Simulation summary

La2NiGa6 (Fm-3m) | r²SCAN | avg. Bader vol. (La): 21.8 Å³ | avg. Bader vol. (Ni): 15.7 Å³ | avg. Bader vol. (Ga): 19.6 Å³
tetragonal La<sub>2</sub>Pd<sub>4</sub>Sn<sub>3</sub>Ge (P-4m2) | r²SCAN | Sn 5s PDOS per atom integrated over occupied states: 1.4 | mean energy of the filled tin 5s states measured from the Fermi level: -7.69 eV | Sn 5p PDOS per atom integrated over occupied states: 2.7 | mean energy of the filled tin 5p states measured from the Fermi level: -2.79 eV | Ge 4s PDOS per atom integrated over occupied states: 1.5 | mean energy of the filled germanium 4s states measured from the Fermi level: -8.58 eV